Computed values

With r2SCAN, we obtain for EuAl2GaSi (space group #107) (remark: without LO-TO splitting) a highest phonon wavenumber at q = 0 (without LO–TO splitting) of 340 1/cm.
With PBEsol+DMFT, we obtain for TaTi2MoP4 (space group #25) a calculated electronic band gap of 0.0 eV.